fivefold-coordinated site on ScF<sub>3</sub>(100), reaction ScBr* + F* + HBr(g) → ScBr2* + HF(g) at a top Sc atom (originally bonded to 5 F), periodic surface cell, 1.62 nm² in area / rev-vdW-DF2//r²SCAN+rVV10 (remark: not checked against measurements; a state may be metastable) / reaction energy of the ligand's uptake: 0.22 eV
surface-fluorinated wurtzite ZnO(10-10), θ(F) = 11.9 nm⁻², reaction ZnCl* + F* + HCl(g) → ZnCl2* + HF(g) at a top Zn atom (originally bonded to 4 F and 1 O), periodic surface cell, 1.34 nm² in area / HSE06-D3(BJ)//r²SCAN+rVV10 (remark: not checked against measurements; a state may be metastable; the surface is metastable, as it has a lower form) / reaction energy of the ligand's uptake: -0.55 eV
chlorinated monoclinic HfO2(-111), with 9.2 Cl per nm², reaction HfH* + Cl* + H2(g) → HfH2* + HCl(g) at a top Hf atom (originally bonded to 4 O and 3 Cl), 1.31 nm² cell / r²SCAN+rVV10 (remark: not checked against measurements; includes the strain of a crowded layer; may include a rearrangement of the surface) / reaction energy of the ligand's uptake: 1.31 eV
anatase TiO<sub>2</sub>(101) after fluorination to 10.3 F nm⁻², reaction TiCl2* + F* + SiCl4(g) → TiCl3* + SiFCl3(g) at a top Ti atom (originally bonded to 4 O and 2 F), periodic surface cell, 1.16 nm² in area / rev-vdW-DF2//r²SCAN+rVV10 (remark: not checked against measurements; a state may be metastable) / reaction energy of the ligand's uptake: 0.86 eV
fluorinated α-phase Al<sub>2</sub>O<sub>3</sub>(0001) with 15.3 F per square nanometre, reaction Al* + F* + Sn(acac)2(g) → Al(acac)* + SnF(acac)(g) at a top Al atom (originally bonded to 3 O and 3 F), periodic surface cell, 1.37 nm² in area / r²SCAN+rVV10 (remark: not checked against measurements) / reaction energy of the ligand's uptake: 1.40 eV
HfF<sub>4</sub> (amorphous), reaction HfI2* + F* + SiI4(g) → HfI3* + SiFI3(g) at a top Hf atom (originally bonded to 6 F), periodic surface cell, 1.39 nm² in area / ωB97M-V//r²SCAN+rVV10 (remark: not checked against measurements; a state may be metastable; one site of one small amorphous model) / reaction energy of the ligand's uptake: 0.02 eV
β-ZrF<sub>4</sub>(100) with one extra ZrF<sub>4</sub> unit, reaction Zr(Me2amd)2* + F* + H(Me2amd)(g) → Zr(Me2amd)3* + HF(g) (Me2amd = N,N'-dimethylacetamidinate) at the added Zr atom (originally bonded to 6 F), periodic surface cell, 1.54 nm² in area / rev-vdW-DF2//r²SCAN+rVV10 (remark: not checked against measurements; a state may be metastable) / reaction energy of the ligand's uptake: 0.84 eV
β-ZrF<sub>4</sub>(100) with one extra ZrF<sub>4</sub> unit, reaction Zr(acac)* + F* + Hacac(g) → Zr(acac)2* + HF(g) at the added Zr atom (originally bonded to 6 F), periodic surface cell, 1.54 nm² in area / RPBE//r²SCAN+rVV10 (remark: not checked against measurements) / reaction energy of the ligand's uptake: 0.09 eV
AlF<sub>3</sub> (amorphous), reaction Al(CH3)2* + F* + CH4(g) → Al(CH3)3* + HF(g) at a top Al atom (originally bonded to 5 F), periodic surface cell, 1.39 nm² in area / RPBE//r²SCAN+rVV10 (remark: not checked against measurements; a state may be metastable; one site of one small amorphous model) / reaction energy of the ligand's uptake: 2.98 eV
LaF<sub>3</sub>(0001), reaction La* + pyridine(g) → La(py)* (py = pyridine) at a top La atom (originally bonded to 9 F), periodic surface cell, 1.33 nm² in area / HSE06-D3(BJ)//r²SCAN+rVV10 (remark: not checked against measurements) / reaction energy of the ligand's uptake: -0.98 eV
fluorinated monoclinic HfO2(-111), with 18.3 F per nm², reaction Hf(OCH3)2* + F* + CH3OH(g) → Hf(OCH3)3* + HF(g) at a top Hf atom (originally bonded to already come out onto the surface, 6.3 Å from its site, and has 6 F), in a rebuilt form of the surface, 1.31 nm² cell / RPBE//r²SCAN+rVV10 (remark: not checked against measurements; includes a rearrangement of the surface; the surface has many rebuilt forms, and lower ones may exist; the surface is metastable, as it has a lower form) / reaction energy of the ligand's uptake: 0.44 eV
InF<sub>3</sub>(01-12), reaction In(C2H5)2* + F* + C2H6(g) → In(C2H5)3* + HF(g) at a top In atom (originally bonded to 6 F), periodic surface cell, 1.17 nm² in area / HSE06-D3(BJ)//r²SCAN+rVV10 (remark: not checked against measurements; a ligand is more a radical than an anion; a state may be metastable; electrons also move or pair; its electronic state is in doubt) / reaction energy of the ligand's uptake: 3.51 eV
F-covered α-cristobalite SiO<sub>2</sub>(101), 4.9 F per nm², reaction Si* + F* + H(Me2amd)(g) → Si(Me2amd)* + HF(g) (Me2amd = N,N'-dimethylacetamidinate) at a top Si atom (originally bonded to 3 O and 1 F), periodic surface cell, 1.63 nm² in area / ωB97M-V//r²SCAN+rVV10 (remark: not checked against measurements) / reaction energy of the ligand's uptake: 0.65 eV
GaF<sub>3</sub>(01-12) plus one GaF<sub>3</sub> unit, reaction Ga(hfac)2* + F* + Hhfac(g) → Ga(hfac)3* + HF(g) at the added Ga atom (originally bonded to 6 F), periodic surface cell, 2.01 nm² in area / r²SCAN+rVV10 (remark: not checked against measurements; a state may be metastable) / reaction energy of the ligand's uptake: 0.05 eV